hybrid DFT (HSE06) gives the (110) facet of Sr3BeN2O [P4/mmm, #123] (5.3 Å film) a calculated smallest direct gap of 1.687 eV.
DFT (PBEsol) gives a Rh-on-Mo substitution (Rh_Mo) in D019 MoIr3 (1 in 6) a density of states within about 0.4 eV of the Fermi level of 0.763 states/eV per atom.
MACE-MPA-0+D3(BJ) (machine-learned potential) gives ordered Zr0.75Ti0.25NiGe [P-43m, #215] a shear modulus (Hill average) of 76.29 GPa, a Young's modulus (Hill average) of 196.8 GPa, a highest zone-centre vibration of the computed cell of 277.0 cm⁻¹, an energy of mixing from TiNiGe and ZrNiGe in the F-43m structure of 6.210 meV/atom, a Poisson's ratio (Hill average) of 0.290 and a longitudinal speed of sound in a polycrystal of 5.946 km/s.
r²SCAN+rVV10 predicts that an Al-on-Pt substitution (Al_Pt) (site 1 of 5) in Pt12InSn3 [P4/mmm, #123] (1 in 24) has a density of states within about 0.4 eV of the Fermi level of 0.266 states/eV per atom.